r²SCAN+D3(BJ) predicts that 1T-HfSe2 (P-3m1) has a formation energy from the elements of -1.57 eV/atom.
PBE predicts that the point defect Sb<sub>Ge</sub> (site 2 of 3) in ordered Ge<sub>1.5</sub>Si<sub>1.5</sub>N<sub>4</sub> (Pm, no. 6) (on 1 of 6 sublattice sites) (remark: doubtful) has a relative variation of the volume per atom of 3.873 %.
LDA predicts that ordered Al<sub>0.125</sub>In<sub>0.125</sub>Ga<sub>0.75</sub>As (I-42m, no. 121) has an atomic volume of 22.8 Å³ per atom.
LDA gives the (11-20) surface of wurtzite ZnTe (P63mc) (4.3 Å film) an ionization energy of 5.76 eV. Experiment gives ZnTe (F-43m) an ionisation energy of 5.79 eV.
PBEsol gives As substituting for S in zinc-blende ZnS (F-43m) (1 in 16) a lattice parameter a of 5.374 Å, a ⟨d<sub>NN</sub>⟩ (dopant site, 4-fold coordination) of 2.372 Å and a relative variation of the volume per atom of 0.892 %.
PBEsol predicts that Ta3ReS4Te4 (Pm) (remark: doubtful) has a density of states within about 0.4 eV of the Fermi energy of 0.418 states/eV per atom.
RPBE predicts that the (100) In<sub>2</sub>GaP<sub>3</sub> surface (Imm2, no. 44) (film 8.1 angstroms in thickness) (remark: doubtful: it includes the strain energy of another functional's geometry) has a specific surface energy of 0.49 J/m².
LAK predicts that a neutral C vacancy in rock-salt TaC (Fm-3m) (32-atom cell) has a density of states within about 0.4 eV of the Fermi energy of 0.294 states/eV per atom.
PBE gives Na<sub>2</sub>In<sub>3</sub>Sn<sub>2</sub>Pb (Pmmm, no. 47) an atomic volume of 27.2 Å³ per atom.
LDA gives Ge-IV a lattice parameter a of 6.885 Å. As measured, it has a = 6.932 Å (BC8, 298 K, metastable, recovered from high pressure, powder X-ray diffraction).
r²SCAN predicts that a neutral Sb-on-Mn antisite in MnPtSb (F-43m) (24-atom cell) has a total spin magnetic moment of the cell of 29.91 μ_B and a maximum spin magnetic moment on a single atom of 4.155 μ_B.
LDA gives the (111) L12 TiPt<sub>3</sub> surface (Pm-3m, no. 221) (film 6.8 angstroms in thickness) (remark: doubtful: it includes the strain energy of another functional's geometry) a specific surface energy of 2.28 J/m².